Q: What does HSE give for interstitial H near the SiO2/GaN interfaces on both polar faces (SiO2/GaN(000-1) (N face) interface 2, 4.8 Å into the GaN, 1 N bonded at q = +1, 3 Ga bonded at q = -1) (remark: one site in one model; this method missed its lab check; includes rebonding)?
A: The total mass-weighted displacement, +1/-1 is 8.7 amu^½ Å.

Task: estimate the HISS result for a substitutional N dopant complexed with a substitutional Zn dopant in silicon (μ_tot(q = 0) = 1 μB, μ_tot(q = -1) = 0 μB).
Answer: offset ΔQ of the potential energy curve minima for charge states 0 and -1 1.56 amu^½ Å and largest atom displacement on changing charge state, 0/-1 0.13 Å

Q: What does HSE give for a C atom occupying a N lattice site complexed with an Al vacancy defect in aluminum nitride (N↑ − N↓ equivalent to 1 μB at q = +1 and 0 μB at q = 0, higher-lying local minimum at q = +1) (remark: it has rearranged away from the named sites; one charge is never the lowest (negative U); the same atoms are lower as another defect)?
A: The offset ΔQ of the potential energy curve minima for charge states +1 and 0 is 1.74 amu^½ Å and the largest atom displacement on changing charge state, +1/0 is 0.18 Å.

Task: estimate the DD-r2SCAN result for a N atom occupying an O lattice site in magnesium oxide (μ_tot(q = +4) = 1 μB, μ_tot(q = +3) = 0 μB) (remark: it has rearranged away from the named sites; an unsure charge correction).
Answer: offset ΔQ of the potential energy curve minima for charge states +4 and +3 1.56 amu^½ Å and largest atom displacement on changing charge state, +4/+3 0.18 Å

Task: estimate the r²SCAN result for a Cu atom occupying a Ti lattice site in anatase titanium dioxide (I41/amd) (μ_tot(q = -1) = 2 μB, μ_tot(q = -2) = 1 μB).
Answer: offset ΔQ of the potential energy curve minima for charge states -1 and -2 2.38 amu^½ Å and largest atom displacement on changing charge state, -1/-2 0.30 Å

Task: estimate the DD-r2SCAN result for interstitial H in zinc-blende CdTe (F-43m) (net spin 1 μB at charge 0 and 0 μB at charge -1) (remark: one charge is never the lowest (negative U)).
Answer: offset ΔQ of the potential energy curve minima for charge states 0 and -1 17.75 amu^½ Å and largest atom displacement on changing charge state, 0/-1 2.52 Å

Q: What does HSE give for a F atom occupying an O lattice site complexed with a S atom occupying an O lattice site in low quartz (silica) (N↑ − N↓ equivalent to 1 μB at q = 0 and 0 μB at q = -1, higher-lying local minimum at q = 0) (remark: it has rearranged away from the named sites; one charge is never the lowest (negative U))?
A: The offset ΔQ of the potential energy curve minima for charge states 0 and -1 is 9.05 amu^½ Å and the largest atom displacement on changing charge state, 0/-1 is 0.73 Å.

Task: estimate the HISS result for a F atom occupying an O lattice site in theta-alumina (oxygen site having 3 aluminum neighbours, mean distance 1.79 Å, excess of spin-up over spin-down worth 0 μB at charge +1 and 1 μB at charge 0, charge +1 relaxed to a metastable form) (remark: one charge is never the lowest (negative U)).
Answer: offset ΔQ of the potential energy curve minima for charge states +1 and 0 3.06 amu^½ Å and largest atom displacement on changing charge state, +1/0 0.46 Å

Task: estimate the HISS result for Al on Ga's site next to Zn on Ga's site in wurtzite GaN (P63mc) (net spin 1 μB at charge 0 and 0 μB at charge -1).
Answer: offset ΔQ of the potential energy curve minima for charge states 0 and -1 2.62 amu^½ Å and largest atom displacement on changing charge state, 0/-1 0.26 Å

Task: estimate the HSE result for a Mn atom occupying a Ge lattice site in argutite (germanium dioxide) (μ_tot(q = 0) = 3 μB, μ_tot(q = -1) = 4 μB).
Answer: offset ΔQ of the potential energy curve minima for charge states 0 and -1 1.27 amu^½ Å and largest atom displacement on changing charge state, 0/-1 0.14 Å

Task: estimate the HSE result for an As atom occupying an O lattice site in zinc oxide (μ_tot(q = 0) = 1 μB, μ_tot(q = -1) = 0 μB).
Answer: offset ΔQ of the potential energy curve minima for charge states 0 and -1 2.59 amu^½ Å and largest atom displacement on changing charge state, 0/-1 0.13 Å

Q: What does HSE give for hydrogen at an interstitial site near the junction of orthorhombic-phase HfO2(100) and amorphous SiO2 (3.5 Å into orthorhombic HfO2 from interface 1, bonded to 1 O in charge state +1 and to 3 Hf in charge state -1) (remark: one site in one model; this method missed its lab check; includes rebonding)?
A: The total mass-weighted displacement, +1/-1 is 8.1 amu^½ Å.

Q: What does DD-r2SCAN give for Rh on Ga's site in zinc-blende GaAs (F-43m) (net spin 1 μB at charge +1 and 2 μB at charge 0) (remark: the spin is unsure)?
A: The offset ΔQ of the potential energy curve minima for charge states +1 and 0 is 2.28 amu^½ Å and the largest atom displacement on changing charge state, +1/0 is 0.10 Å.

Q: What does DD-r2SCAN give for a Sc atom occupying a Hf lattice site complexed with an O vacancy defect in HZO (Pc) (O site, 2 Hf + 1 Zr neighbours at a mean 2.11 Å, net moment 0 μB at charge +1 and 1 μB at charge 0)?
A: The offset ΔQ of the potential energy curve minima for charge states +1 and 0 is 2.84 amu^½ Å and the largest atom displacement on changing charge state, +1/0 is 0.21 Å.

Task: estimate the HSE result for a Nb atom occupying a Hf lattice site complexed with a Si atom occupying a Hf lattice site in m-hafnium oxide (μ_tot(q = +1) = 0 μB, μ_tot(q = 0) = 1 μB).
Answer: offset ΔQ of the potential energy curve minima for charge states +1 and 0 1.42 amu^½ Å and largest atom displacement on changing charge state, +1/0 0.11 Å

Task: estimate the HSE result for a H interstitial defect in cubic calcium fluoride (Fm-3m) (μ_tot(q = +1) = 0 μB, μ_tot(q = 0) = 1 μB) (remark: one charge is never the lowest (negative U)).
Answer: offset ΔQ of the potential energy curve minima for charge states +1 and 0 4.57 amu^½ Å and largest atom displacement on changing charge state, +1/0 1.92 Å